DFT results

PBEsol+DMFT at 600 K with a fixed double counting, paramagnetic predicts that cubic Fe$_3$CoBe$_{16}$Si$_4$ [P$\bar{4}$3m] (double counting: fixed, bands: pbesol, kelvin: 600) has a PM-state E$_{gap}$ (DMFT) of 0.0 eV, a DFT+DMFT mass enhancement factor of 1.23, a DMFT electronic specific heat coefficient per formula unit of 35.6 mJ/(mol K²), a long-time local moment from DMFT of 0.18 μ_B and a largest single-axis instantaneous local moment from dynamical mean-field theory of 1.57 μ_B.